Computed values

HfMg$_{2}$GeO$_{6}$ (#146), under uniaxial strain of +2.4% in the [0001] direction; MN12-SX; calculated VBM–CBM gap: 5.73 eV
Pt$_{3}$SnTe$_{8}$ (#10), (010) plane strained biaxially by -1.5%; r2SCAN meta-GGA; calculated VBM–CBM gap: 0.00 eV